Computed values

compound, functional, O* coverage [ML]
"oxygen on Ru(0001), after 10 L of O2 at 300 K", kinetic Monte Carlo on BEEF-vdW (VASP), 0.68